First-principles data

- BiF2Cl, thin film exposing the (001) face, approximately 14 Å thick, indexed in the unit cell of the ordered structure: HSE06 calculated minimum direct band gap 4.633 eV